DFT results

Q: What does optB88-vdW on rev-vdW-DF2 geometries give for an ordered monolayer of the phosphonic acid C10H6F17O3P (R-PO(OH)2 → RPO3H* + ½ H2, R = 1H,1H,2H,2H-perfluorodecyl) on bare Ni(111) substrate (grafting density 3.21 molecules/nm², 1 per simulation cell) (remark: not checked against measurements; uncertain by about 0.2 μB)?
A: The ΔM_spin of the FM slab upon adsorption is 0.1 μB per molecule.